{"compound": "CuGaGe₂P₄", "space_group": "P4̄2m", "method": "r²SCAN", "net spin moment [μ_B/atom]": 0.00}
{"compound": "CsHoS₂", "space_group": "P6₃/mmc", "method": "r2SCAN+rVV10", "ΔE_f [eV per atom]": -2.18}
{"compound": "Ta₃VBC₃", "space_group": "Cmcm", "method": "PBEsol", "ΔE_f [eV per atom]": -0.74}
{"compound": "CsTaTe3", "space_group": "P63/mmc", "method": "optB86b-vdW", "cell volume per atom [Å^3/atom]": 35.1}
{"compound": "Th₃In", "space_group": "P4₁22", "method": "r²SCAN", "calculated density [g/cm3]": 11.06, "decomposition energy (negative if stable) [meV/atom]": 94, "cohesive energy of the solid [eV per atom]": 5.18, "total density of states (TDOS) at E_F [per eV per atom]": 1.07}
{"compound": "Ca2SnO4", "space_group": "Pbam", "method": "HSE06", "calculated smallest valence-to-conduction band separation at the same k-point [eV]": 4.61, "calculated E_g (with SOC) [eV]": 4.55, "calculated density [g/cm3]": 4.79, "decomposition energy (negative if stable) [meV/atom]": -24, "experimental value": "band gap 5.05 eV"}
{"compound": "NaCuHfSeS₂", "space_group": "Cmcm", "method": "r²SCAN", "DOS effective mass of electrons m_de [mₑ]": 1.36, "smallest principal value of the conduction-band effective mass tensor [mₑ]": 0.26, "heaviest principal electron mass [mₑ]": 4.93, "energy separation to the next conduction band at the CBM [eV]": 0.13, "density of states effective mass of holes m_dh [mₑ]": 1.67, "minimum eigenvalue of the hole effective-mass tensor [mₑ]": 0.24}
{"compound": "ThZnPN", "space_group": "R3̄m", "method": "PBEsol", "static dielectric constant κ": 25.1}
{"compound": "CaGe", "space_group": "Cmcm", "method": "r2SCAN, from the optical spectrum", "Drude plasma energy ħω_p [eV]": 2.95}
{"compound": "MgPtTe", "space_group": "F4̄3m", "method": "r2SCAN+rVV10", "ΔE_f [eV per atom]": -0.70}
{"compound": "RbBrF₄", "space_group": "I4/mcm", "method": "r2SCAN+rVV10", "calculated smallest valence-to-conduction band separation at the same k-point [eV]": 3.89}
{"compound": "Bi₂InAlSe₆", "space_group": "R3m", "method": "optB86b-vdW", "decomposition energy (negative if stable) [meV/atom]": 59, "total density of states (TDOS) at E_F [per eV per atom]": 0.09}
{"compound": "BaCu₂Ga", "space_group": "P6₃/mmc", "method": "r2SCAN+rVV10", "cell volume per atom [Å^3/atom]": 22.1}
{"compound": "YOs₄Sb₁₂", "space_group": "Im3̄", "method": "r²SCAN", "cell volume per atom [Å^3/atom]": 24.1}
{"compound": "Th₃HgC", "space_group": "Pm3̄m", "method": "r²SCAN", "cell volume per atom [Å^3/atom]": 26.1}
{"compound": "SrAl₂Si₂", "space_group": "P3̄m1", "method": "PBEsol with the coupling to phonons", "Sommerfeld constant γ [mJ/(mol K²)]": 2.28}